DFT results

According to DD-RSH-CAM, Se on F's site in CaF2 [Fm-3m] (remark: this method missed its lab check on levels) has a zero-phonon line for hole capture in charge state -1 of 7.86 eV, an E_rel (h⁺ capture at q = -1) of 1.37 eV, an average phonon energy for hole capture in charge state -1 of 48 meV, a lower-bound Huang-Rhys factor for capture of a hole by the defect with charge -1 of 28.5, a classical activation barrier to radiationless hole capture at a centre of charge -1 of 7.67 eV and a free-to-bound emission peak (radiative hole capture, initial q = -1) of 6.49 eV.
At the r2SCAN with HSE06 band edges level, Ce on Al's site in YAG (Y3Al5O12) [Ia-3d] (on the 16a site with 6 O neighbours at a mean 1.92 Å) (remark: not checked against measurements) shows a zero-phonon line for hole capture in charge state 0 of 3.98 eV, an E_rel (h⁺ capture at q = 0) of 0.95 eV, an average phonon energy for hole capture in charge state 0 of 78 meV, a lower-bound Huang-Rhys factor for capture of a hole by the defect with charge 0 of 12.3, a classical activation barrier to radiationless hole capture at a centre of charge 0 of 2.40 eV and a full width at half maximum of the emission band at 300 K for hole capture at charge 0 of 0.67 eV.
According to r2SCAN+rVV10 with HSE06 band edges, As on S's site in stibnite Sb2S3 [Pnma] (on the 4c site with 3 Sb neighbours at a mean 2.72 Å) (remark: this method missed its lab check on levels) has a zero-phonon line energy E_ZPL for capture of an electron by the defect with charge 0 of 1.62 eV, a reorganisation energy λ for electron capture by a centre of charge 0 of 0.32 eV, a ⟨ħω⟩ (e⁻ capture, initial q = 0) of 20 meV, a Huang–Rhys factor (lower bound) for electron capture in the 0 charge state of 15.9, a classical barrier for nonradiative electron capture in the 0 charge state of 1.35 eV and an emission linewidth at 300 K for electron capture by the 0 charge state of 0.31 eV.
At the r2SCAN with HSE06 band edges level, Ir on the Be site in alpha-BeO shows a zero-phonon line energy E_ZPL for capture of an electron by the defect with charge +1 of 5.51 eV, a reorganisation energy λ for electron capture by a centre of charge +1 of 1.72 eV, a ⟨ħω⟩ (e⁻ capture, initial q = +1) of 81 meV, a Huang–Rhys factor (lower bound) for electron capture in the +1 charge state of 21.4, a classical barrier for nonradiative electron capture in the +1 charge state of 2.09 eV and an emission linewidth at 300 K for electron capture by the +1 charge state of 0.92 eV.
At the HSE06 hybrid DFT level, Ag on Ta's site in ferroelectric LiTaO3 [R3c] shows a zero-phonon line energy E_ZPL for capture of an electron by the defect with charge -2 of 2.91 eV, a reorganisation energy λ for electron capture by a centre of charge -2 of 1.06 eV, a ⟨ħω⟩ (e⁻ capture, initial q = -2) of 81 meV, a Huang–Rhys factor (lower bound) for electron capture in the -2 charge state of 13.0, a classical barrier for nonradiative electron capture in the -2 charge state of 0.81 eV and a luminescence band maximum for radiative capture of an electron by the defect with charge -2 of 1.85 eV.
At the r2SCAN with HSE06 band edges level, an interstitial Ag atom in tetragonal perovskite BaTiO₃ (remark: the perfect host is probably unstable at 0 K; a lower state may be missing) shows a zero-phonon line energy E_ZPL for capture of an electron by the defect with charge +3 of 1.78 eV, a reorganisation energy λ for electron capture by a centre of charge +3 of 1.13 eV, a ⟨ħω⟩ (e⁻ capture, initial q = +3) of 76 meV, a Huang–Rhys factor (lower bound) for electron capture in the +3 charge state of 14.9 and a classical barrier for nonradiative electron capture in the +3 charge state of 0.10 eV.
According to r2SCAN with HSE06 band edges, Br on O's site in MgAl2O4 spinel [Fd-3m] (remark: the carriers may be the host's own; a charge may not be stable; this method missed its lab check on levels) has a zero-phonon line energy E_ZPL for capture of an electron by the defect with charge +2 of 6.64 eV, a reorganisation energy λ for electron capture by a centre of charge +2 of 0.67 eV, a ⟨ħω⟩ (e⁻ capture, initial q = +2) of 76 meV, a Huang–Rhys factor (lower bound) for electron capture in the +2 charge state of 8.8, a classical barrier for nonradiative electron capture in the +2 charge state of 13.26 eV and an emission linewidth at 300 K for electron capture by the +2 charge state of 0.56 eV.
According to r2SCAN with HSE06 band edges, Pb on the Ga site in cubic Ga₃AlP₄ [#215] (alloy with ordered site occupancies) (remark: this method missed its lab check on levels) has a zero-phonon line for hole capture in charge state 0 of 1.59 eV, an E_rel (h⁺ capture at q = 0) of 0.19 eV, an average phonon energy for hole capture in charge state 0 of 38 meV, a lower-bound Huang-Rhys factor for capture of a hole by the defect with charge 0 of 4.9, a classical activation barrier to radiationless hole capture at a centre of charge 0 of 2.66 eV and a full width at half maximum of the emission band at 300 K for hole capture at charge 0 of 0.25 eV.